Computed values

With DFT (r2SCAN), we obtain for Ru₂ZnB (#38) a formation enthalpy of -0.2 eV atom⁻¹.
Calculations on NbIr₂B₂ (#144) with DFT (r2SCAN) yield a formation enthalpy of -0.5 eV atom⁻¹.
Calculations on CaPb₂O₃ (#139) with DFT (r2SCAN) yield a formation enthalpy of -1.8 eV atom⁻¹.
With r2SCAN+rVV10, we obtain for Zr2BiN (P63/mmc) a formation enthalpy of -1.1 eV atom⁻¹.
In experiments on TeO2 (P41212), the formation enthalpy is -321.7 kJ/mol (298 K). Calculations on tellurium(IV) oxide (#19) (non-spin-polarized) with r2SCAN+rVV10 yield a formation enthalpy of -1.1 eV atom⁻¹.
In the lab, LiN3 (C2/m) shows a formation enthalpy of 11 kJ/mol, or 0.0285 eV/atom. With DFT (r2SCAN), we obtain for lithium azide (#12) a formation enthalpy of -0.2 eV atom⁻¹.
Calculations on Cs₄HgTeF₄ (#156) with DFT (r2SCAN) yield a formation enthalpy of -2.3 eV atom⁻¹.
Calculations on VRuSi (#62) with DFT (PBE) yield a formation enthalpy of -0.5 eV atom⁻¹.
Calculations on ZrGeTe₄ (#36) with rev-vdW-DF2 yield a formation enthalpy of -0.5 eV atom⁻¹.
With DFT (LDA), we obtain for CaCu (#221) a formation enthalpy of 0.0 eV atom⁻¹.
Calculations on CsAgTe (#187) with r2SCAN+rVV10 yield a formation enthalpy of -0.8 eV atom⁻¹.
With DFT (r2SCAN), we obtain for Rh₃InPbSe₂ (#166) a formation enthalpy of -0.5 eV atom⁻¹.